When one impact of a neutral 35 eV Ar atom on initially bare Si(100), with buckled dimers (p(2×2)), after adding 10.2 Cl per nm² (incident along the normal, on a line that passes 1.55 Å from Cl 0.7 Å below the top and 1.81 Å from Cl 1.9 Å below the top, slab at 0 K, depths below the host's highest atom, negative above it) is calculated with r2SCAN molecular dynamics (remark: one trajectory, not a mean), the projectile kinetic energy Ek at time 1 fs is 35.03 eV, the projectile kinetic energy Ek at time 6 fs is 34.96 eV, the projectile kinetic energy Ek at time 11 fs is 34.36 eV, the projectile kinetic energy Ek at time 16.1 fs is 31.76 eV, the projectile kinetic energy Ek at time 21.5 fs is 26.98 eV and the projectile kinetic energy Ek at time 27.4 fs is 24.33 eV.

When one impact of a neutral 50 eV Ar atom on amorphous Si3N4 bearing fluorine and NH in a rearranged geometry (incident at 30° from the normal, on a line that passes 1.59 Å from H 1.0 Å below the top and 1.66 Å from N 1.8 Å below the top, slab at 0 K, depths below the host's highest atom, negative above it) is calculated with r2SCAN molecular dynamics (remark: one trajectory, not a mean; a learned potential made the glass), the projectile kinetic energy Ek at time 27.5 fs is 23.56 eV, the projectile kinetic energy Ek at time 28.8 fs is 19.55 eV, the projectile kinetic energy Ek at time 101.9 fs is 1.07 eV, the projectile kinetic energy Ek at time 247.8 fs is 0.08 eV, the projectile kinetic energy Ek at time 369.3 fs is 0.07 eV and the projectile kinetic energy Ek at time 531.3 fs is 0.13 eV.

When one impact of a neutral 25 eV C atom on clean m-HfO2(-111) (incident along the normal, on a line that passes 0.80 Å from O 1.2 Å below the top and 1.59 Å from Hf 1.2 Å below the top, slab at 0 K, at the moment of the greatest force on the projectile) is calculated with r2SCAN molecular dynamics (remark: the total energy wasn't well conserved; one trajectory, not a mean), the kinetic energy E_kin of the bombarding particle is 13.36 eV.